First-principles data

According to DFT (PBEsol), trigonal Sc2AgAuAl2 in P3 (remark: doubtful) has a ScAuAl–ScAgAl mixing energy (P-62c endmembers as reference) of -0.709 meV/atom.